First-principles data

Formula  Symmetry  System  Method  Result
K5F4Cl  R-3m  Ca substituting for K (site 2 of 3), 1 in 15  r2SCAN meta-GGA  calculated largest Eg near the Fermi energy 5.362 eV; calculated energy of the lowest unoccupied state relative to the highest occupied state 0.000 eV
AlCuNiZn  #99  -  r²SCAN+rVV10  V/N 12.0 Å³ per atom
CoGa₃Ge₂Sc₃  #157  Al_Ge, substitution level 1/6  DFT (PBEsol)  substitution energy E_sub 0.82 eV
Fr2ScAgCl6  Fm-3m  -  MS1  directionally averaged hole effective mass (harmonic mean) 1.071 mₑ